DFT results

An O atom (of a hydroxyl; neighbours Zn at 1.90 Å (which has 4 O), In at 2.14 Å (5 O); H at 0.972 Å; 0.97 Å from the defect) at interstitial H (charge +1; as a hydroxyl; nearest metals Zn at 2.5 Å, In at 2.7 Å, Zn at 3.0 Å, Zn at 3.1 Å and Ga at 3.4 Å) in InGaZnO₄ (amorphous, low density, 5.24 g/cm³) (spectral broadening 1 eV, measured ZnO peak used as the energy calibration standard) was studied in LAK with a full core hole on r2SCAN geometries (remark: not checked against measurements; a learned potential made the glass; includes a lasting rearrangement of the glass), where its peak cross-section of the O K-edge absorption (1st of 2 peaks) equals 1.26 Mb and its peak cross-section of the O K-edge absorption (2nd of 2 peaks) equals 0.41 Mb.